Calculated properties

an O vacancy with 2 N in place of 2 O beside it near the interface of amorphous HfO2 on amorphous SiO2, 1.2 Å into the amorphous HfO2 from interface 1 | r2SCAN (remark: one site in one model; a metastable level in HSE06; involves a charge at which two N have bonded as N2 or its anion; the defect moves or rebonds away from this site; includes a wider rearrangement of the stack; the same calculation in HSE06 missed its lab check) | (+3/+2) charge transition level above the VBM of amorphous HfO<sub>2</sub>: 1.76 eV | (+2/+1) charge transition level above the VBM of amorphous HfO<sub>2</sub>: 2.13 eV
extra O atom at an interstitial site near the amorphous HfO<sub>2</sub>/amorphous Al<sub>2</sub>O<sub>3</sub> interface, 1.9 Å into the amorphous Al2O3 from interface 1, bonded to 1 Al + 2 Hf at charge +2, bonded to 2 Al + 1 Hf at charge -2 | TASK (remark: one site in one model; the glass itself may hold the carrier; the defect moves or rebonds away from this site; not converged with the cell's size; its depth differs with its charge; the same calculation in HSE06 missed its lab check) | (+2/0) charge transition level above the VBM of amorphous HfO<sub>2</sub>: 0.29 eV